crystal & symmetry & system & theory & remark & result \\
\hline
β-Ga2O3 & C2/m & Ti on Ga's site next to Zn on Ga's site, charge +1, spin 1/2, on the Ga site with 4 O at a mean 1.84 Å and the Ga site with 6 O at a mean 2.00 Å, about C1 symmetry, nucleus: Ga with 4 O at 1.82 to 1.87 Å, 3.24 Å from the atom with the most spin & PBEsol on HSE06 geometries & the sign means little, as η is near 1 & CQ(⁶⁹Ga) 17.9 MHz \\
GaN & - & Ir-on-Ga substitution, charge -1, spin 3/2, about C3v symmetry, nucleus: Ga with 4 N at 1.93 to 1.95 Å, 6.38 Å from the atom with the most spin, mean of 6 alike & DD-PBE0 on HSE06 geometries & the sign means little, as η is near 1 & CQ(⁶⁹Ga) -3.96 MHz \\
cassiterite (O2Sn) & - & complex formed by a F-on-O substitution and a Ga-on-Sn substitution, charge +1, spin 1/2, about Cs symmetry, nucleus: Ga with 5 O at 1.89 to 2.18 Å, part of the defect, 2.18 Å from the atom with the most spin & DD-PBE0 on HSE06 geometries & - & CQ(⁶⁹Ga) 33.5 MHz; spin density integrated over the atom's Voronoi cell -0.007 electrons \\
monoclinic O2Zr & - & complex formed by a Ga-on-Zr substitution and a Ta-on-Zr substitution, charge -1, spin 1/2, about C1 symmetry, nucleus: Ga with 6 O at 1.92 to 2.23 Å, part of the defect, 3.71 Å from the atom with the most spin & PBEsol on HSE06 geometries & - & CQ(⁶⁹Ga) 10.2 MHz; spin density integrated over the atom's Voronoi cell 0.003 electrons \\